an independent-particle absorption spectrum (r²SCAN+rVV10, shifted to HSE06's gap) run on TcO₃F (pertechnetyl fluoride) (space group P-42₁m) finished: birefringence at 589 nm = 0.137, refractive index at 589 nm = 2.37, calculated height of the onset of absorption above the band gap = 0.36 eV
an independent-particle absorption spectrum (r²SCAN+rVV10, shifted to HSE06's gap) run on InGa3TeSe3 (space group R3m) finished: birefringence at 589 nm = 0.059, refractive index at 589 nm = 3.06, calculated height of the onset of absorption above the band gap = 0.30 eV
an independent-particle absorption spectrum (r²SCAN, shifted to HSE06's gap) run on MgN₄Sr₂W (space group I-4) finished: birefringence at 589 nm = 0.118, refractive index at 589 nm = 2.36, calculated height of the onset of absorption above the band gap = 0.05 eV
an independent-particle absorption spectrum (r²SCAN+rVV10, shifted to HSE06's gap) run on F₈Hg₃O₂Sb₂ (space group P-1) finished: birefringence at 589 nm = 3.051, refractive index at 589 nm = 3.15, calculated height of the onset of absorption above the band gap = 0.01 eV
an independent-particle absorption spectrum (r²SCAN, shifted to HSE06's gap) run on Li2CuNbS4 (space group P-42m) finished: birefringence at 589 nm = 0.244, refractive index at 589 nm = 2.22, calculated height of the onset of absorption above the band gap = 0.33 eV
an independent-particle absorption spectrum (r²SCAN, shifted to HSE06's gap) run on B1 barium monoxide finished: birefringence at 589 nm = 0.000, refractive index at 589 nm = 1.97, calculated height of the onset of absorption above the band gap = 0.24 eV; vs observed: refractive index 1.98 (rock-salt, at 589 nm)
an independent-particle absorption spectrum (r²SCAN, shifted to HSE06's gap) run on anosovite-type tantalum(V) nitride finished: birefringence at 589 nm = 0.174, refractive index at 589 nm = 3.21, calculated height of the onset of absorption above the band gap = 0.22 eV
an independent-particle absorption spectrum (r²SCAN, shifted to HSE06's gap) run on Ca₂Mg₆N₆Sr (space group P-3m1) finished: birefringence at 589 nm = 0.098, refractive index at 589 nm = 2.33, calculated height of the onset of absorption above the band gap = 0.08 eV
an independent-particle absorption spectrum (r²SCAN, shifted to HSE06's gap) run on ordered K₂Se₀.₅S₀.₅ (space group P4/mmm) finished: birefringence at 589 nm = 0.002, refractive index at 589 nm = 1.85, calculated height of the onset of absorption above the band gap = 0.19 eV
an independent-particle absorption spectrum (r²SCAN+rVV10, shifted to HSE06's gap) run on CuNaS (space group Cmcm) finished: birefringence at 589 nm = 0.352, refractive index at 589 nm = 2.38, calculated height of the onset of absorption above the band gap = 0.73 eV
an independent-particle absorption spectrum (r²SCAN, shifted to HSE06's gap) run on Zn6Ge3Se5S7 (space group P1) finished: birefringence at 589 nm = 0.034, refractive index at 589 nm = 2.67, calculated height of the onset of absorption above the band gap = 0.06 eV
an independent-particle absorption spectrum (r²SCAN+rVV10, shifted to HSE06's gap) run on MgAl2S4 (space group R-3m) finished: birefringence at 589 nm = 0.066, refractive index at 589 nm = 2.25, calculated height of the onset of absorption above the band gap = 1.23 eV
DFT-r2SCAN run on Na3TlF6 (space group R3), gap: own, wavelength: 589, thickness: 500 finished: birefringence at 589 nm = 0.008, Abbe number = 29.8
r²SCAN+D4 run on SbSBr (antimony sulfobromide) (space group P2₁/m), gap: own, wavelength: 589, thickness: 500 finished: birefringence at 589 nm = 0.858
an independent-particle absorption spectrum (r²SCAN+rVV10, shifted to HSE06's gap) run on Ag₃ClI₂ (space group Imm2) finished: birefringence at 589 nm = 0.045, refractive index at 589 nm = 2.21, calculated height of the onset of absorption above the band gap = 0.04 eV
an independent-particle absorption spectrum (r²SCAN+rVV10, shifted to HSE06's gap) run on AgI2 (space group C2/m) finished: birefringence at 589 nm = 1.009, refractive index at 589 nm = 2.58, calculated height of the onset of absorption above the band gap = 0.60 eV
an independent-particle absorption spectrum (r²SCAN+rVV10, shifted to HSE06's gap) run on CuGaK₂P₂ (space group Ibam) finished: birefringence at 589 nm = 0.608, refractive index at 589 nm = 3.37, calculated height of the onset of absorption above the band gap = 0.97 eV
an independent-particle absorption spectrum (r²SCAN+rVV10, shifted to HSE06's gap) run on AuBa₂InO₅ (space group P4/mmm) finished: birefringence at 589 nm = 0.287, refractive index at 589 nm = 2.26, calculated height of the onset of absorption above the band gap = 1.19 eV
an independent-particle absorption spectrum (r²SCAN, shifted to HSE06's gap) run on B₂O₆RbSb (space group Pmn2₁) finished: birefringence at 589 nm = 0.044, refractive index at 589 nm = 1.66, calculated height of the onset of absorption above the band gap = 0.53 eV
an independent-particle absorption spectrum (r²SCAN, shifted to HSE06's gap) run on F₈Hg₃MoO₂Ti (space group P1) finished: birefringence at 589 nm = 0.672, refractive index at 589 nm = 2.08, calculated height of the onset of absorption above the band gap = 0.11 eV
an independent-particle absorption spectrum (r²SCAN, shifted to HSE06's gap) run on NbO₄Sb (space group Pnna) finished: birefringence at 589 nm = 0.065, refractive index at 589 nm = 2.39, calculated height of the onset of absorption above the band gap = 0.25 eV; vs observed: NbO4Sb (stibiocolumbite, Pna21): refractive index 2.46 (at 589 nm, greatest principal value)
an independent-particle absorption spectrum (r²SCAN+rVV10, shifted to HSE06's gap) run on AsGa₂KSe₂ (space group P-4m2) finished: birefringence at 589 nm = 0.001, refractive index at 589 nm = 2.85, calculated height of the onset of absorption above the band gap = 0.12 eV
an independent-particle absorption spectrum (r²SCAN+rVV10, shifted to HSE06's gap) run on Br₈ThZr (space group C2) finished: birefringence at 589 nm = 0.107, refractive index at 589 nm = 2.06, calculated height of the onset of absorption above the band gap = 0.22 eV
an independent-particle absorption spectrum (r²SCAN+rVV10, shifted to HSE06's gap) run on AlPSe₄ (space group I222) finished: birefringence at 589 nm = 0.243, refractive index at 589 nm = 2.45, calculated height of the onset of absorption above the band gap = 0.68 eV